DFT results

Within transition-state theory on HSE06-D3(BJ)//r2SCAN+rVV10, the reaction O-H* + Hf(NEtMe)4 → O-Hf(NEtMe)3* + HNEtMe (Hf(NEtMe)4 = tetrakis(ethylmethylamido)hafnium) at a full inhibitor layer of butylphosphonic acid (bound by BuPO3H2 + OH* → PC4H10O3* + H2O; 3.4 per nm²) on amorphous SiO<sub>2</sub> with 4.1×10¹⁴ OH/cm² (lateral cell area 1.45 nm², under 10 Pa of gas) (remark: not checked against measurements; from a constrained structure, not a true saddle; one patch of a glass that a learned potential made; the final products' energy is unknown; the slab has a lower form; with estimated vibrations) is found to have a log10 of the net rate per site in s⁻¹, ignoring competing reactions (150 °C) of -66.7, a log10 of the net rate per site in s⁻¹, ignoring competing reactions (250 °C) of -55.5 and a log10 of the net rate per site in s⁻¹, ignoring competing reactions (350 °C) of -47.8.
The reaction AlMe2(OiPr) → AlMe(OiPr)* + Me* (AlMe2(OiPr) = isopropoxodimethylaluminium) at a full inhibitor layer of acetic acid (bound by AcOH → C2H3O2* + ½ H2; 7.4 per nm²) on pristine W(110) (lateral cell area 1.48 nm², under 10 Pa of gas) was studied in transition-state theory on r2SCAN+rVV10 (remark: not checked against measurements; from a constrained structure, not a true saddle; the final products' energy is unknown; the inhibitors move aside, over an unknown barrier; with estimated vibrations), where its log10 of the net rate per site in s⁻¹, ignoring competing reactions (150 °C) equals -68.0, its log10 of the net rate per site in s⁻¹, ignoring competing reactions (250 °C) equals -53.6 and its log10 of the net rate per site in s⁻¹, ignoring competing reactions (350 °C) equals -45.4.
The reaction F* + Hf(NMe2)4 → NMe2* + HfF(NMe2)3 (Hf(NMe2)4 = tetrakis(dimethylamido)hafnium) on amorphous Si<sub>3</sub>N<sub>4</sub> surface with 4.3 F atoms and 4.3 NH groups per nm² (lateral cell area 1.16 nm², under 10 Pa of gas) was studied in transition-state theory on ωB97M-V//r2SCAN+rVV10 (remark: r2SCAN+rVV10 missed its lab check on sticking probabilities; its edge-sharing tetrahedra may be unusually reactive; one patch of a glass that a learned potential made; the slab has a lower form; with estimated vibrations), where its log10 of the net rate per site in s⁻¹, ignoring competing reactions (150 °C) equals 0.5, its log10 of the net rate per site in s⁻¹, ignoring competing reactions (250 °C) equals -0.6, its log10 of the net rate per site in s⁻¹, ignoring competing reactions (350 °C) equals -1.3 and its log10 of the net rate per site in s⁻¹, ignoring competing reactions (450 °C) equals -1.8.
The reaction O-[C3H9Si]* + Mo(MeCp)(CO)2(NO) → O-Mo(CO)2(NO)* + [C3H9Si]MeCp (Mo(MeCp)(CO)2(NO) = dicarbonyl(methylcyclopentadienyl)(nitrosyl)molybdenum) at a full inhibitor layer of (dimethylamino)trimethylsilane (bound by SiMe3(NMe2) + H* → SiC3H9* + C2H7N; 2.7 per nm²), less one molecule per cell, on amorphous Al2O3 with 7.2 OH per nm² (1.11 nm² cell, gas at 10 Pa) was studied in transition-state theory on HSE06-D3(BJ)//r2SCAN+rVV10 (remark: not checked against measurements; one patch of a glass that a learned potential made; the slab has a lower form; with estimated vibrations), where its log10 of the net rate per site in s⁻¹, ignoring competing reactions (150 °C) equals -31.5, its log10 of the net rate per site in s⁻¹, ignoring competing reactions (250 °C) equals -26.0 and its log10 of the net rate per site in s⁻¹, ignoring competing reactions (350 °C) equals -22.2.
The reaction Hf(NEtMe)4 → Hf(NEtMe)3* + NEtMe* (Hf(NEtMe)4 = tetrakis(ethylmethylamido)hafnium) at a full inhibitor layer of bis(dimethylamino)dimethylsilane (bound by SiMe2(NMe2)2 → SiC6H17N2* + ½ H2; 1.9 per nm²) on pristine Ru(0001) (lateral cell area 1.57 nm², under 10 Pa of gas) was studied in transition-state theory on optB88-vdW//r2SCAN+rVV10 (remark: not checked against measurements; a product has no bond to the surface, and might desorb; an unconfirmed saddle; other bonds change too; the inhibitors move aside, over an unknown barrier; the product can fall back, so it assumes a further step that takes 1 s; with estimated vibrations), where its log10 of the net rate per site in s⁻¹, ignoring competing reactions (150 °C) equals -32.1, its log10 of the net rate per site in s⁻¹, ignoring competing reactions (250 °C) equals -28.4 and its log10 of the net rate per site in s⁻¹, ignoring competing reactions (350 °C) equals -27.0.
The reaction [C2H5O]* + HfCp(NMe2)3 → NMe2* + [C2H5O]Hf(C5H5)(NMe2)2 (HfCp(NMe2)3 = (cyclopentadienyl)tris(dimethylamido)hafnium) at a full inhibitor layer of ethanol (bound by EtOH + OH* → C2H5O* + H2O; 5.9 per nm²) on amorphous HfO<sub>2</sub> with 6.7×10¹⁴ OH/cm² (lateral cell area 1.19 nm², under 10 Pa of gas) was studied in transition-state theory on ωB97M-V//r2SCAN+rVV10 (remark: not checked against measurements; a higher saddle may lie on the way; from a constrained structure, not a true saddle; in the adsorbed product the ligand only bridges to the surface; one patch of a glass that a learned potential made; the constraint may raise the top; with estimated vibrations), where its log10 of the net rate per site in s⁻¹, ignoring competing reactions (150 °C) equals -34.5, its log10 of the net rate per site in s⁻¹, ignoring competing reactions (250 °C) equals -29.3 and its log10 of the net rate per site in s⁻¹, ignoring competing reactions (350 °C) equals -25.7.